DFT-PBEsol gives Y2PdZnO6 (R-3) an elastic stiffness c13 of 75.55 GPa, an elastic stiffness c33 of 106.5 GPa, an elastic stiffness c44 of 33.28 GPa, a Poisson's ratio (Voigt–Reuss–Hill average) of 0.341, a polycrystalline longitudinal sound velocity of 5.213 km s⁻¹ and a S-wave velocity of the polycrystalline material of 2.558 km s⁻¹.
hybrid DFT (HSE06) gives BaIn2 (P6/mmm) an elastic stiffness c13 of 14.73 GPa, an elastic stiffness c33 of 39.58 GPa, an elastic stiffness c44 of 18.19 GPa, a Poisson's ratio (Voigt–Reuss–Hill average) of 0.222, a polycrystalline longitudinal sound velocity of 3.272 km s⁻¹ and a S-wave velocity of the polycrystalline material of 1.956 km s⁻¹.
DFT-PBEsol predicts that LuBiO2S (P3m1) has an elastic stiffness c13 of 88.39 GPa, an elastic stiffness c33 of 189.4 GPa, an elastic stiffness c44 of 72.74 GPa, a Poisson's ratio (Voigt–Reuss–Hill average) of 0.301, a polycrystalline longitudinal sound velocity of 4.652 km s⁻¹ and a S-wave velocity of the polycrystalline material of 2.483 km s⁻¹.
DFT-PBEsol predicts that MgGeN2 (R-3m) has an elastic stiffness c13 of 53.99 GPa, an elastic stiffness c33 of 432.4 GPa, an elastic stiffness c44 of 130.7 GPa, a Poisson's ratio (Voigt–Reuss–Hill average) of 0.193, a polycrystalline longitudinal sound velocity of 8.556 km s⁻¹ and a S-wave velocity of the polycrystalline material of 5.275 km s⁻¹.
DFT-PBEsol gives Be2SnGeAs4 (I-4) an elastic stiffness c13 of 47.02 GPa, an elastic stiffness c33 of 117.5 GPa, an elastic stiffness c44 of 57.63 GPa, a Poisson's ratio (Voigt–Reuss–Hill average) of 0.227, a polycrystalline longitudinal sound velocity of 5.122 km s⁻¹ and a S-wave velocity of the polycrystalline material of 3.043 km s⁻¹.
hybrid DFT (HSE06) gives HfCoNiSi2 (I-4m2) an elastic stiffness c13 of 127.2 GPa, an elastic stiffness c33 of 294.2 GPa, an elastic stiffness c44 of 113.9 GPa, a largest atomic spin magnetic moment of 1.482 μB, a Poisson's ratio (Voigt–Reuss–Hill average) of 0.260 and a polycrystalline longitudinal sound velocity of 6.000 km s⁻¹.
DFT-PBEsol predicts that AcScTeO6 (P312) has an elastic stiffness c13 of 85.85 GPa, an elastic stiffness c33 of 150.6 GPa, an elastic stiffness c44 of 57.67 GPa, a Poisson's ratio (Voigt–Reuss–Hill average) of 0.320, a polycrystalline longitudinal sound velocity of 5.569 km s⁻¹ and a S-wave velocity of the polycrystalline material of 2.863 km s⁻¹.
hybrid DFT (HSE06) gives NbZn2 (P6/mmm) an elastic stiffness c13 of 80.09 GPa, an elastic stiffness c33 of 271.6 GPa, an elastic stiffness c44 of 111.9 GPa, a Poisson's ratio (Voigt–Reuss–Hill average) of 0.209, a polycrystalline longitudinal sound velocity of 5.876 km s⁻¹ and a S-wave velocity of the polycrystalline material of 3.563 km s⁻¹.
DFT-PBEsol predicts that PdAgAl2 (P4/mmm) has an elastic stiffness c13 of 126.0 GPa, an elastic stiffness c33 of 141.4 GPa, an elastic stiffness c44 of 74.18 GPa, a free-carrier plasma energy averaged over all directions of 7.213 eV, an in-plane Drude plasma frequency of 7.274 eV and a Drude ħω_p (c-axis component) of 7.089 eV.
DFT-PBEsol gives ZnTl2SiP4 (I-42m) an elastic stiffness c13 of 55.20 GPa, an elastic stiffness c33 of 100.3 GPa, an elastic stiffness c44 of 48.14 GPa, a Poisson's ratio (Voigt–Reuss–Hill average) of 0.282, a polycrystalline longitudinal sound velocity of 4.525 km s⁻¹ and a S-wave velocity of the polycrystalline material of 2.494 km s⁻¹.
DFT-PBEsol gives BaCa2Sb2 (P-3m1) an elastic stiffness c13 of 22.55 GPa, an elastic stiffness c33 of 40.82 GPa, an elastic stiffness c44 of 24.97 GPa, a Poisson's ratio (Voigt–Reuss–Hill average) of 0.268, a polycrystalline longitudinal sound velocity of 3.701 km s⁻¹ and a S-wave velocity of the polycrystalline material of 2.084 km s⁻¹.
DFT (LDA) gives Hf2CN4 (P-3m1) an elastic stiffness c13 of 128.5 GPa, an elastic stiffness c33 of 361.4 GPa, an elastic stiffness c44 of 11.24 GPa, a Poisson's ratio (Voigt–Reuss–Hill average) of 0.425, a polycrystalline longitudinal sound velocity of 5.223 km s⁻¹ and a S-wave velocity of the polycrystalline material of 1.881 km s⁻¹.
DFT-PBEsol gives Ti2CuAl3 (R-3m) an elastic stiffness c13 of 66.23 GPa, an elastic stiffness c33 of 271.2 GPa, an elastic stiffness c44 of 93.27 GPa, a largest atomic spin magnetic moment of 0.131 μB, a Poisson's ratio (Voigt–Reuss–Hill average) of 0.197 and a polycrystalline longitudinal sound velocity of 7.597 km s⁻¹.
HSE06+D3(BJ) gives CaAl2S4 (R-3m) an elastic stiffness c13 of 22.10 GPa, an elastic stiffness c33 of 61.57 GPa, an elastic stiffness c44 of 16.21 GPa and a Poisson's ratio (Voigt–Reuss–Hill average) of 0.285.
DFT-PBEsol gives TiGaAl2 (I4/mmm) an elastic stiffness c13 of 45.57 GPa, an elastic stiffness c33 of 226.6 GPa, an elastic stiffness c44 of 90.45 GPa, a free-carrier plasma energy averaged over all directions of 4.426 eV, an in-plane Drude plasma frequency of 4.594 eV and a Drude ħω_p (c-axis component) of 4.069 eV.
DFT-PBEsol gives Al6PAs3Sb2 (P3m1) an elastic stiffness c13 of 33.29 GPa, an elastic stiffness c33 of 137.6 GPa, an elastic stiffness c44 of 27.75 GPa, a Poisson's ratio (Voigt–Reuss–Hill average) of 0.276, a HV (empirical estimate) of 5.244 GPa and a polycrystalline longitudinal sound velocity of 5.471 km s⁻¹.